{"compound": "SiMe3F adsorbed on β-Si3N4(0001) with 6.0 NH2 and 6.0 NH per nm²", "system": "coverage 0.67 per nm², intact", "method": "r2SCAN+rVV10", "net atoms-in-molecules (Bader) charge on the adsorbate [e]": -0.01, "change in vacuum level on adsorption [eV]": 0.52}
{"compound": "CH2C(CH)CH2 adsorbed on Al/Ir-terminated IrAl(110)", "method": "rev-vdW-DF2", "net QTAIM charge on the adsorbate [e]": -0.96, "change in work function due to adsorption of one adsorbate per 1.02 nm² [eV]": -0.60, "ω_max of the adsorbate (harmonic) [cm^-1]": 3088}
{"compound": "Ti(NH3)CpCl2 adsorbed on N/Ti-terminated TiN(100)", "method": "rev-vdW-DF2", "remark": "some starts fell apart, so it may be short-lived", "net QTAIM charge on the adsorbate [e]": -0.28, "change in work function due to adsorption of one adsorbate per 1.07 nm² [eV]": -0.12, "ω_max of the adsorbate (harmonic) [cm^-1]": 3417}
{"compound": "C₂H₆ adsorbed on Mo(110)-(2×1)-O with 0.5 ML O in threefold hollows", "system": "coverage 0.89 per nm², intact", "method": "r2SCAN+rVV10", "net atoms-in-molecules (Bader) charge on the adsorbate [e]": -0.01, "work function change upon adsorption [eV]": -0.27}
{"compound": "Ru(0001) with adsorbed CH₂C(O)CHCCHC", "method": "rev-vdW-DF2", "net QTAIM charge on the adsorbate [e]": -1.39, "change in work function due to adsorption of one adsorbate per 1.02 nm² [eV]": -0.40, "ω_max of the adsorbate (harmonic) [cm^-1]": 3062}
{"compound": "atomic H adsorbed on GaAs(100)-(2×2), ending in As dimers with one H each", "system": "coverage 0.78 per nm²", "method": "r2SCAN+rVV10", "remark": "at best metastable, as a reacted form is lower in r2SCAN+rVV10; a bond of the surface opens", "net atoms-in-molecules (Bader) charge on the adsorbate [e]": -0.20, "change in vacuum level on adsorption [eV]": 0.00, "adsorbate spin magnetic moment from Hirshfeld partitioning (absolute value) [μB]": 0.02}
{"compound": "HfF₄ precursor or reactant on an unpassivated α-MoO₃(010) surface", "system": "coverage 0.77 per nm², intact", "method": "r2SCAN+rVV10", "net atoms-in-molecules (Bader) charge on the adsorbate [e]": -0.03, "change in vacuum level on adsorption [eV]": 0.60}
{"compound": "adsorbed NH₂NH on Rh(111) with preadsorbed Cl at 4.0 atoms/nm²", "system": "1.01 nm² cell", "method": "rev-vdW-DF2", "net QTAIM charge on the adsorbate [e]": -0.10, "adsorption-induced work function change [eV]": -0.56, "ω_max of the adsorbate (harmonic) [cm^-1]": 3338}
{"compound": "SiI adsorbed on Si-terminated IrSi(011) (axes b < a < c)", "method": "rev-vdW-DF2", "remark": "an adsorbate has partly split; some starts fell apart, so it may be short-lived", "net QTAIM charge on the adsorbate [e]": 0.46, "change in work function due to adsorption of one adsorbate per 1.57 nm² [eV]": 0.00, "ω_max of the adsorbate (harmonic) [cm^-1]": 336}
{"compound": "TiCl₄ on clean monoclinic WO₃(001)", "system": "coverage 0.92 per nm², intact", "method": "r2SCAN+rVV10", "net atoms-in-molecules (Bader) charge on the adsorbate [e]": 0.04, "change in vacuum level on adsorption [eV]": 0.24}
{"compound": "Mo(H₂O)N adsorbed on the Mo/N-terminated (001) surface of β-Mo₂N", "method": "rev-vdW-DF2", "net QTAIM charge on the adsorbate [e]": -0.38, "change in work function due to adsorption of one adsorbate per 1.08 nm² [eV]": -0.33, "ω_max of the adsorbate (harmonic) [cm^-1]": 3585}
{"compound": "Mo(NtBu)2(NMe2)2 adsorbed on amorphous SiO2 with 2.1 OSiMe3 and 2.1 OH per nm²", "system": "coverage 0.69 per nm², intact", "method": "r2SCAN+rVV10", "remark": "one small patch, and a learned potential made the glass; the surface is metastable, as it has a lower form", "net atoms-in-molecules (Bader) charge on the adsorbate [e]": 0.02, "change in vacuum level on adsorption [eV]": -0.05}
{"compound": "SiCl4 adsorbed on fluorinated anatase TiO2(001), with 4.7 terminal F per nm²", "system": "coverage 0.78 per nm², intact", "method": "r2SCAN+rVV10", "remark": "the real surface's reconstruction is left out", "net atoms-in-molecules (Bader) charge on the adsorbate [e]": 0.26, "change in vacuum level on adsorption [eV]": -0.08}
{"compound": "adsorbed CO₂ on amorphous Al₂O₃ at an OH coverage of 7.2 groups per nm²", "system": "coverage 0.90 per nm², intact", "method": "r2SCAN+rVV10", "remark": "one small patch, and a learned potential made the glass; the surface is metastable, as it has a lower form; at best metastable, as a reacted form is lower in r2SCAN+rVV10", "net atoms-in-molecules (Bader) charge on the adsorbate [e]": -0.03, "change in vacuum level on adsorption [eV]": 0.06}
{"compound": "MoH2Cp adsorbed on Si-terminated hexagonal MoSi2(10-11)", "method": "rev-vdW-DF2", "net QTAIM charge on the adsorbate [e]": -0.03, "change in work function due to adsorption of one adsorbate per 1.07 nm² [eV]": -0.87, "ω_max of the adsorbate (harmonic) [cm^-1]": 3161}
{"compound": "HCl on the InP(100) 2×2 reconstruction, P-dimer terminated, one H per dimer", "system": "coverage 0.72 per nm², intact", "method": "r2SCAN+rVV10", "net atoms-in-molecules (Bader) charge on the adsorbate [e]": -0.09, "change in vacuum level on adsorption [eV]": 0.11}
{"compound": "adsorbed SiOCH(CH₂N(CH₃)₂)(CH₃) on the (111) surface of nickel", "method": "rev-vdW-DF2", "net QTAIM charge on the adsorbate [e]": 0.61, "change in work function due to adsorption of one adsorbate per 0.85 nm² [eV]": -1.40, "ω_max of the adsorbate (harmonic) [cm^-1]": 3031}
{"compound": "CH₃NH adsorbed on the Al-terminated θ-CuAl₂(001) surface", "method": "rev-vdW-DF2", "net QTAIM charge on the adsorbate [e]": -0.91, "change in work function due to adsorption of one adsorbate per 1.46 nm² [eV]": -0.37, "ω_max of the adsorbate (harmonic) [cm^-1]": 3266}
{"compound": "CHC adsorbed on Si-terminated ZrSi2(021) (axes c < a < b)", "method": "rev-vdW-DF2", "net QTAIM charge on the adsorbate [e]": -2.16, "change in work function due to adsorption of one adsorbate per 0.92 nm² [eV]": -0.24, "ω_max of the adsorbate (harmonic) [cm^-1]": 2986}
{"compound": "SiCl₃ adsorbed on the Si-terminated TiSi(210) surface (b < c < a)", "method": "rev-vdW-DF2", "net QTAIM charge on the adsorbate [e]": -0.77, "change in work function due to adsorption of one adsorbate per 0.97 nm² [eV]": 0.52, "ω_max of the adsorbate (harmonic) [cm^-1]": 490}
{"compound": "MeOH adsorbed on Si0.5Ge0.5(100)-(2×1), with one Cl on each dimer atom", "system": "coverage 0.82 per nm², intact", "method": "r2SCAN+rVV10", "remark": "one random arrangement of the alloy", "net atoms-in-molecules (Bader) charge on the adsorbate [e]": -0.01, "change in vacuum level on adsorption [eV]": -0.39}
{"compound": "SiH₄ adsorbed on F-terminated Si(111), with one F on each top Si atom", "system": "coverage 0.87 per nm², intact", "method": "r2SCAN+rVV10", "remark": "an idealized termination", "net atoms-in-molecules (Bader) charge on the adsorbate [e]": 0.02, "change in vacuum level on adsorption [eV]": -0.02}
{"compound": "atomic H adsorbed on GaN(10-10), with one OH on each top Ga and one H on each top N", "system": "coverage 1.01 per nm²", "method": "r2SCAN+rVV10", "remark": "a self-trapped state could be lower; the gap nearly closes, so it's sensitive to the cell and method", "net atoms-in-molecules (Bader) charge on the adsorbate [e]": 0.64, "change in vacuum level on adsorption [eV]": -1.49, "adsorbate spin magnetic moment from Hirshfeld partitioning (absolute value) [μB]": 0.01}
{"compound": "Co(cyclo[C(CHCH3)CHCHCHCH]) adsorbed on Si-terminated CoSi2(111)", "method": "rev-vdW-DF2", "net QTAIM charge on the adsorbate [e]": -0.45, "change in work function due to adsorption of one adsorbate per 1.12 nm² [eV]": -1.04, "ω_max of the adsorbate (harmonic) [cm^-1]": 3148}
{"compound": "adsorbed SiHOCH(CH₂N(CH₃)₂)(CH₃) on the (111) surface of copper", "method": "rev-vdW-DF2", "net QTAIM charge on the adsorbate [e]": 0.19, "change in work function due to adsorption of one adsorbate per 0.9 nm² [eV]": -1.03, "ω_max of the adsorbate (harmonic) [cm^-1]": 3075}
{"compound": "NEt3 adsorbed on Co(0001), with a full layer of H in fcc hollows", "system": "coverage 1.19 per nm², intact", "method": "r2SCAN+rVV10", "net atoms-in-molecules (Bader) charge on the adsorbate [e]": 0.03, "work function change upon adsorption [eV]": -0.58, "adsorbate spin magnetic moment from Hirshfeld partitioning (absolute value) [μB]": 0.01}
{"compound": "ZrCp(NMe2)3 adsorbed on bare cubic TaN(100), distorted", "system": "coverage 0.65 per nm², intact", "method": "r2SCAN+rVV10", "remark": "the thin slab distorts; the surface is metastable, as it has a lower form", "net atoms-in-molecules (Bader) charge on the adsorbate [e]": -0.32, "work function change upon adsorption [eV]": -0.75}
{"compound": "SiH4 adsorbed on hydroxylated monoclinic HfO2(001), with 7.6 bridging OH per nm²", "system": "coverage 0.95 per nm², intact", "method": "r2SCAN+rVV10", "net atoms-in-molecules (Bader) charge on the adsorbate [e]": 0.01, "change in vacuum level on adsorption [eV]": -0.09}
{"compound": "aniline adsorbed on bare amorphous InGaZnO4", "system": "coverage 0.86 per nm², intact", "method": "r2SCAN+rVV10", "remark": "one small patch, and a learned potential made the glass", "net atoms-in-molecules (Bader) charge on the adsorbate [e]": 0.15, "change in vacuum level on adsorption [eV]": -1.02}
{"compound": "NCHCHN on Al/Ni-terminated NiAl(110)", "method": "rev-vdW-DF2", "net QTAIM charge on the adsorbate [e]": -2.49, "change in work function due to adsorption of one adsorbate per 0.94 nm² [eV]": -0.46, "ω_max of the adsorbate (harmonic) [cm^-1]": 3053}
{"compound": "surface-bound CH₃C(CH)O on aluminum-terminated RuAl(100)", "method": "rev-vdW-DF2", "net QTAIM charge on the adsorbate [e]": -1.61, "change in work function due to adsorption of one adsorbate per 1.07 nm² [eV]": 0.54, "ω_max of the adsorbate (harmonic) [cm^-1]": 3038}
{"compound": "SiMe2(NMe2)2 adsorbed on a free monolayer of WSe2", "system": "coverage 0.66 per nm², intact", "method": "r2SCAN+rVV10", "net atoms-in-molecules (Bader) charge on the adsorbate [e]": -0.01, "change in vacuum level on adsorption [eV]": -0.18}